We ran r²SCAN+rVV10 on Os (0001) in contact with Ta$_{2}$O$_{5}$ (110) (B-type pentoxide type) and found that its equilibrium interfacial distance d$_{0}$ is 2.16 angstrom.
When monoclinic La$_{2}$SiO$_{5}$ (100) deposited on tetragonal Ba$_{3}$SiO$_{5}$ (001) is calculated with r²SCAN+rVV10 with HSE06 band edges, the valence band offset ΔE$_{v}$ (positive if lower in the substrate) is -1.92 eV and the conduction band offset ΔE$_{c}$ (positive if lower in the substrate) is -0.62 eV.
We ran r²SCAN+rVV10 on CaCu5-type YCo$_{5}$ (0001) deposited on SiO$_{2}$ (101) [I$\bar{4}$2d] and found that its shortest interfacial contact distance is 1.98 angstrom.
When a KNbO$_{3}$/LaY$_{0.5}$Sc$_{0.5}$O$_{3}$ heterostructure (substrate: LaScO$_{3}$(001)) is calculated with a dielectric-dependent hybrid+SOC (remark: this method failed a lab check: barrier for electrons), the conduction band offset ΔE$_{c}$ (positive if lower in the first layer) is 3.535 eV.
We ran r²SCAN+rVV10 on tetragonal Co$_{2}$B (101) deposited on tetragonal PbTiO$_{3}$ (100) (remark: this method failed a lab check: work of separation) and found that its ideal work of separation is 1.70 J/m².
When rhombohedral NaN$_{3}$ (01$\bar{1}$2) deposited on zircon-type HfSiO$_{4}$ (101) is calculated with r²SCAN+rVV10 with HSE06 band edges, the valence band offset ΔE$_{v}$ (positive if lower in the substrate) is 1.53 eV and the conduction band offset ΔE$_{c}$ (positive if lower in the substrate) is -0.53 eV.
We ran r²SCAN+rVV10 on body-centered cubic Na (111) deposited on rhombohedral Bi$_{2}$Te$_{3}$ (0001) (remark: this method failed a lab check: work of separation) and found that its ideal work of separation is 0.95 J/m².
We ran r²SCAN on the GdB$_{2}$–4H-SiC (000$\bar{1}$) interface and found that its interface energy is 1.48 J/m².